| Formula | System | Functional | Remark | Molecular adsorption energy, E(surface + molecule) − E(surface) − E(molecule) [eV] |
|---|---|---|---|---|
| bare Cu(111) | bis(ethylcyclopentadienyl)ruthenium adsorbed on a full inhibitor layer of acetic acid (bound by AcOH → C2H3O2* + ½ H2; 6.7 per nm²), 1.48 nm² cell | optB88-vdW//r²SCAN+rVV10 | not checked against measurements | -0.66 |
| a-SiO₂ with an OH site density of 4.1 sites/nm² | MoO2Cl2 adsorbed on a full inhibitor layer of ethanol (bound by EtOH + OH* → C2H5O* + H2O; 3.4 per nm²), simulation cell cross-section 1.45 nm² | optB88-vdW//r²SCAN+rVV10 | not checked against measurements; one patch of a glass that a learned potential made; the slab has a lower form | -0.72 |
| pristine W(110) | MoCl5 adsorbed on a full inhibitor layer of ethanethiol (bound by EtSH → C2H5S* + ½ H2; 6.1 per nm²), simulation cell cross-section 1.48 nm² | r²SCAN+rVV10 | not checked against measurements; the adsorbed precursor is ionized, so this holds only at about one per cell | -2.01 |
| a-WO₃ with 4.1 OH/nm² (W native oxide model) | dichlorobis(cyclopentadienyl)hafnium adsorbed, simulation cell cross-section 1.46 nm² | optB88-vdW//r²SCAN+rVV10 | not checked against measurements; one patch of a glass that a learned potential made | -1.16 |
| pristine Pt(111) | MoCl5 adsorbed on a full inhibitor layer of bis(dimethylamino)dimethylsilane (bound by SiMe2(NMe2)2 → SiC6H17N2* + ½ H2; 1.2 per nm²), simulation cell cross-section 1.67 nm² | r²SCAN+rVV10 | not checked against measurements | -3.72 |
| amorphous Si₃N₄ with surface densities of 4.3 NH₂ and 4.3 NH per nm² | H2O adsorbed on a full inhibitor layer of HCOOH (bound by HCOOH + NH2* → CHO2* + NH3; 4.3 per nm²), simulation cell cross-section 1.16 nm² | r²SCAN+rVV10 | this method missed its lab check on layers' densities and losses; one patch of a glass that a learned potential made; the slab has a lower form | -0.57 |
| bare Ru(0001) | (cyclopentadienyl)tris(dimethylamido)hafnium adsorbed on a full inhibitor layer of pivalic acid (bound by tBuCOOH → C5H9O2* + ½ H2; 3.8 per nm²), 1.57 nm² cell | optB88-vdW//r²SCAN+rVV10 | not checked against measurements | -0.83 |
| hydroxylated monoclinic ZrO2(-111), with 4.5 bridging OH per nm², carrying the product of O-H* + Ru(tmm)(CO)3 → O-Ru(CO)3(tmm·H)* | H2 adsorbed, simulation cell cross-section 1.33 nm² | r²SCAN+rVV10 | not checked against measurements | -0.17 |